DFT results

## diamond cubic Si [#227], substitutional Pb impurity (Pb_Si), using elemental reference phases for the atomic chemical potentials
rev-vdW-DF2 with HSE06 band edges results
remark: not checked against measurements
formation energy with Fermi level in mid gap: 1.61 eV
most stable charge with Fermi level in mid gap: 0.00 e

## 4H-SiC [#186], Se atom occupying a C lattice site (Se_C), substitution at the 2b Wyckoff site, 4-fold coordinated by silicon, mean distance 1.88 Å, chemical potentials set to those of the pure elements
rev-vdW-DF2 with HSE06 band edges results
remark: not converged with the cell's size; not checked against measurements
formation energy with Fermi level in mid gap: 3.65 eV
most stable charge with Fermi level in mid gap: 2 e

## zincblende GaP, Si interstitial defect (Si_i), using elemental reference phases for the atomic chemical potentials
r²SCAN with HSE06 band edges results
remark: a lower state may be missing; not checked against measurements
formation energy with Fermi level in mid gap: 4.74 eV
most stable charge with Fermi level in mid gap: 2 e

## bixbyite In2O3, Er on the In site, at the 24d position, 6 × O at ⟨d⟩ = 2.19 Å, all Δμ = 0 relative to the elements
r²SCAN with HSE06 band edges results
remark: the guest's 4f shell is frozen; not checked against measurements
formation energy with Fermi level in mid gap: -4.66 eV
most stable charge with Fermi level in mid gap: 0.00 e